Calculated properties

| Crystal | Case | Theory | Remark | Adiabatic ionization energy (AIE) [eV] |
|---|---|---|---|---|
| gaseous OsCp2 | name: bis(cyclopentadienyl)osmium | CCSD(T)//ωB97X-D3(BJ) | not checked against measurements | 7.07 |
| gaseous W(CO)5(SMe2) | name: pentacarbonyl(dimethyl sulfide)tungsten | ωB97M-V//ωB97X-D3(BJ) | not checked against measurements; far from the other functionals | 7.17 |
| gaseous TaCl4(NiPr2) | name: tetrachloro(diisopropylamido)tantalum | B2GP-PLYP-D3(BJ)//ωB97X-D3(BJ) | not checked against measurements; the ion is at best metastable | 8.30 |
| gaseous MnCp(CO)(SMe2) | name: carbonyl(cyclopentadienyl)(dimethyl sulfide)manganese | ωB97M-V//ωB97X-D3(BJ) | not checked against measurements; a ground state's spin is unsure | 5.46 |
| gaseous As(NEt2)(OH) | name: (diethylamido)(hydroxo)arsenic | ωB97M-V//ωB97X-D3(BJ) | not checked against measurements | 6.10 |
| gaseous YH(NMe2) | name: (dimethylamido)hydridoyttrium | ωB97M-V//ωB97X-D3(BJ) | not checked against measurements | 5.51 |